Computed values

Al(SeO4)F (space group C2/c, monoclinic); r²SCAN; distance to the next valence band 0.18 eV
C20H13ClO3 (space group P-1, triclinic); r2SCAN+rVV10; distance to the next valence band 0.00 eV
DyAl3C3 (space group P63/mmc, hexagonal); r²SCAN; distance to the next valence band 0.21 eV
Cd3BeSe4 (space group P-43m, cubic); r2SCAN+rVV10; distance to the next valence band 0.00 eV
Ba2CaS3 (space group Immm, orthorhombic); r2SCAN+rVV10; distance to the next valence band 0.00 eV
SnB2S4 (space group Cccm); r²SCAN; distance to the next valence band 0.70 eV
LaTaO3(TeO3) (space group P-1, triclinic); r²SCAN; distance to the next valence band 0.06 eV
K2Tl2Se2S (space group C2/m); r2SCAN+rVV10; distance to the next valence band 1.03 eV
SrLaAgTe2S (space group Cmcm, orthorhombic); r2SCAN+rVV10; distance to the next valence band 0.02 eV
Sr6Ta2O11 (space group P1); r²SCAN; distance to the next valence band 0.00 eV
Sb2Si3O9 (space group P63/m, hexagonal); r2SCAN+rVV10; distance to the next valence band 0.52 eV
KAgTeBr6 (space group P312, trigonal); r2SCAN+rVV10; distance to the next valence band 0.00 eV
Sr2FeH6 (space group Fm-3m); r²SCAN; distance to the next valence band 0.00 eV
MgV2O6 (space group C2/c, monoclinic); r²SCAN; distance to the next valence band 0.04 eV
WO3 (space group P-421m, tetragonal); r²SCAN; distance to the next valence band 0.00 eV
C7H4BClF3KO (space group P21/c, monoclinic); r2SCAN+rVV10; distance to the next valence band 0.00 eV